First-principles data

| crystal | system | method | remark | attacked-Te Bader charge [e] | Bader charge on the leaving O atom [e] | partial charge (Bader) on the molecule's N [e] | AIM charge on the hydrogen atom being transferred [e] |
|---|---|---|---|---|---|---|---|
| glassy TeO₂ | reaction Te-O + NH3 → Te-NH2 + H-O of one molecule with one Te-O bond, transition structure for scission of a representative 2.03 Å bond in a 123° Te–O–Te bridge, target Te bound to 4 O, departing O to 2 Te | r2SCAN+rVV10 | a learned potential made the glass; the attacked bond doesn't fully break | 2.36 | -1.18 | -1.31 | 0.59 |